Computed values

[learned potential, on a structure that it relaxed and DFT didn't] MgNiIr5CdB2 (space group Cmmm), (010) surface, slab: large: ML-potential ΔE_ads(H₂O) on the ML-relaxed, not DFT-relaxed, structure = -0.72 eV, ML-potential ΔE_ads(NH₃) on the ML-relaxed, not DFT-relaxed, structure = -1.25 eV, ΔΔE_ads(H₂O − NH₃) (relaxed and evaluated with the same ML potential, not DFT-relaxed) = 0.52 eV
[learned potential, on a structure that it relaxed and DFT didn't] Cu1 Si1 Ti1(210) surface (space group Pnma), slab: large: ML-potential ΔE_ads(H₂O) on the ML-relaxed, not DFT-relaxed, structure = -0.98 eV, ML-potential ΔE_ads(NH₃) on the ML-relaxed, not DFT-relaxed, structure = -1.32 eV, ΔΔE_ads(H₂O − NH₃) (relaxed and evaluated with the same ML potential, not DFT-relaxed) = 0.34 eV